Formula	Space group	Case	Functional	Result
wakefieldite (yttrium vanadate)	-	+1.5% [001]/[100] shear strain	DFT-HSE06	frequency of the lowest Γ-point optical mode (negative values denote imaginary frequencies) 105.0 cm⁻¹
Mn2AlB2 MAB phase	Cmmm	+2% uniaxial strain along [100]	PET-OMat-S (machine-learned potential)	frequency of the lowest Γ-point optical mode (negative values denote imaginary frequencies) 217.4 cm⁻¹
Nb2Pd	I4/mcm	on the lattice of Nb2Ni	DFT-HSE06	frequency of the lowest Γ-point optical mode (negative values denote imaginary frequencies) 71.07 cm⁻¹
MgSc2Cu	P4/mmm	-	DFT-PBEsol	frequency of the lowest Γ-point optical mode (negative values denote imaginary frequencies) 135.7 cm⁻¹; basal-plane ρe-ph at room temperature 44.24 micro-ohm cm; phonon-limited electrical resistivity ρc at room temperature 33.12 micro-ohm cm; electron-phonon interaction constant lambda 0.420; mean free path of electrons at room temperature 4.389 nm